Calculated properties

formula	system	functional	remark	mean energy of the minority-spin Ta d level in the conduction band (above the valence band edge) [eV]	bottom of the minority-spin Ta d level in the conduction band (above the valence band edge) [eV]	top of the minority-spin Ta d level in the conduction band (above the valence band edge) [eV]	occupancy of the minority-spin Ta d level in the conduction band [%]	share on Ta of the minority-spin Ta d level in the conduction band [%]
monoclinic β-Ga₂O₃ (C2/m) with 8.33% of the Ga atoms replaced by Ta (3.2×10²¹ cm⁻³)	neutral dopant in a periodic supercell, site coordinated by 6 O, undoped r2SCAN lattice parameters, without SOC	TASK on r2SCAN geometries	not checked against measurements; dopant states pin the Fermi level, so the carrier count is an estimate	7.36	6.91	8.06	0.0	58